DFT results

Si₄Ge₃C (space group P-43m), uniaxial [111] strain of +2%
functional: GGA-PBE
density of states within about 0.2 eV of the Fermi level: 0.062 states/eV per atom
energy relative to the unstrained cell: 4.057 meV/atom
uniaxial stress, positive in tension: 3.542 GPa

LiMgGa₂Ge₂ (space group P3m1)
functional: GGA-PBEsol
density of states within about 0.2 eV of the Fermi level: 0.289 states/eV per atom

Ti4PtSi3 (space group Pm), +1.5% uniaxial strain along [001]
functional: GGA-PBE
density of states within about 0.2 eV of the Fermi level: 0.809 states/eV per atom
energy relative to the unstrained cell: 1.121 meV/atom
uniaxial stress, positive in tension: 1.636 GPa

AuBiNF (space group P3m1)
functional: r²SCAN+D4
density of states within about 0.2 eV of the Fermi level: 0.385 states/eV per atom
mean Fermi velocity: 6.371 10⁵ m/s